Computed values

We ran HISS on interstitial O atom in the vicinity of the a-HfO₂/a-SiO₂ interface (4.0 Å into the amorphous SiO2 from interface 1, bonded to 2 O at charge +2, bonded to 3 Hf at charge -2) (remark: one site in one model; shallow levels aren't counted; the defect moves or rebonds away from this site; its depth differs with its charge) and found that its stable charge with the Fermi level at the VBM of amorphous HfO2 is 2 e and its stable charge with the Fermi level at the CBM of amorphous HfO2 is -2 e.

We ran TASK on interstitial O atom in the vicinity of the a-HfO₂/a-Al₂O₃ interface (0.9 Å into the amorphous Al2O3 from interface 2, bonded to 2 O at charge +2, bonded to 2 Al + 2 Hf at charge -2) (remark: one site in one model; shallow levels aren't counted; the defect moves or rebonds away from this site; its depth differs with its charge) and found that its stable charge with the Fermi level at the VBM of amorphous HfO2 is 2 e and its stable charge with the Fermi level at the CBM of amorphous HfO2 is -2 e.